MgP2Mo2O10 (space group P1) was studied in r2SCAN meta-GGA, where its total magnetic moment per atom equals 0.27 μB/atom.
intermetallic RuCo2MnNi4 (space group P-4m2) was studied in DFT (PBEsol), where its total magnetic moment per atom equals 1.00 μB/atom.
Sc2CoRuO6 (space group C2/m) was studied in DFT-LDA, where its total magnetic moment per atom equals 0.30 μB/atom.
Within PW91, intermetallic Fe2PtPd (space group Pmmm) is found to have a total magnetic moment per atom of 1.62 μB/atom.
Within DFT (PBE), Ta2NbCrN4 (space group P3m1) (-2.25% biaxial strain in the (11-20) plane, other dimensions held) is found to have a total magnetic moment per atom of 0.14 μB/atom.
Within WC, C1 Co1 O3 (space group R-3c) (opposite spins on successive (0001) layers) is found to have a total magnetic moment per atom of 0.00 μB/atom.
Within r2SCAN meta-GGA, Mn3PO7 (space group R3m) is found to have a total magnetic moment per atom of 1.09 μB/atom.
When MnCo2Al (L2_1 Heusler, Fm-3m) is measured, the saturation moment per atom is 1.01 μB. Within DFT-LDA, intermetallic MnCo2Al (space group I4/mmm) is found to have a total magnetic moment per atom of 0.00 μB/atom.
O2 Ru1 S1 Sr1 (space group P4/mmm) was studied in DFT (PBE) (remark: doubtful), where its total magnetic moment per atom equals 0.11 μB/atom.
When SrRuO3 (perovskite) at ambient pressure is measured, the saturation moment per atom is 0.32 μB (approximate, ground state). Within r2SCAN meta-GGA, cubic SrRuO3 (space group Pm-3m) (at 5 GPa) is found to have a total magnetic moment per atom of 0.41 μB/atom.
intermetallic Ru2Co2PtAl5 (space group P4mm) was studied in DFT (PBE), where its total magnetic moment per atom equals 0.03 μB/atom.
the potassium sodium iron fluoride K2NaFe2F7 (space group Ccce) was studied in PBE+U, where its total magnetic moment per atom equals 0.00 μB/atom.
Within DFT (PBEsol), the iron arsenide Fe2As (space group P4/nmm) is found to have a total magnetic moment per atom of 1.06 μB/atom.
Within PBE+D3(BJ), Mo1 S2 Te2 V1 (space group P3m1) is found to have a total magnetic moment per atom of 0.12 μB/atom.
intermetallic FePd2PtNi4 (space group P4mm) (+2.25% strain along the [001] axis, no transverse cell relaxation) was studied in r2SCAN meta-GGA, where its total magnetic moment per atom equals 0.90 μB/atom.
Within DFT (PBEsol), the iron cobalt nickel silicide Fe2Co6NiSi3 (space group I4/mmm) (+2% [100] uniaxial strain) is found to have a total magnetic moment per atom of 1.00 μB/atom.
Fe1 O2 S2 Ta1 (space group P2/m) was studied in DFT (PBEsol), where its total magnetic moment per atom equals 0.00 μB/atom.
Cs4CrSbO5 (space group Cm) was studied in PBE+U, where its total magnetic moment per atom equals 0.27 μB/atom.
Within PW91, Zr2CrB2 (space group P4/mbm) (+3% biaxial strain in the (001) plane) (remark: not the ground state) is found to have a total magnetic moment per atom of 0.23 μB/atom.
intermetallic VRu5Co4 (space group P4/mmm) was studied in DFT (PBE), where its total magnetic moment per atom equals 0.72 μB/atom.
Within DFT (PBE), intermetallic RhPt2Ni (space group P3m1) (same cell size and shape as RhCo2Ni) is found to have a total magnetic moment per atom of 0.32 μB/atom.
α-MnTe (-4.5% strain along the [0001] axis, no transverse cell relaxation) was studied in PW91, where its total magnetic moment per atom equals 0.00 μB/atom.
the barium calcium iron oxide BaCa2Fe6O12 (space group P-6) was studied in PBE+U, where its total magnetic moment per atom equals 0.00 μB/atom.
Within r2SCAN meta-GGA, the silver manganese vanadium fluoride Ag2MnV2F14 (space group C2/m) is found to have a total magnetic moment per atom of 0.37 μB/atom.